DFT results

1. amorphous InGaZnO4 (cooled at 270 K/ps), O atom (bonded to 1 In and 2 Ga; 2.90 Å from the defect) at interstitial H (charge -1; as H on metal; nearest metals Ga at 1.6 Å, Zn at 2.3 Å, Zn at 2.5 Å, In at 3.1 Å and Ga at 3.1 Å): LAK on r2SCAN geometries (remark: such values missed their lab check; a learned potential made the glass; usually not the lowest form at this charge) quadrupole coupling C_Q of ¹⁷O 4.34 MHz